Simulation summary

Q: What does r2SCAN+rVV10 give for o-HfO2 (Pca2₁, polar) ((011) thin film under -3% biaxial strain)?
A: The Q_Bader(Hf), mean is 2.72 e and the Q_Bader(O), mean is -1.36 e.